First-principles data

Compound; Space group; Case; Functional; Mean Se 3d5/2 core-level binding energy from core-hole calculations [eV]; Span of 3d5/2 XPS binding energies over all selenium sites [eV]
In5As3Se3; Pmm2; element: Se; r²SCAN, with a core hole; 53.51; 0.78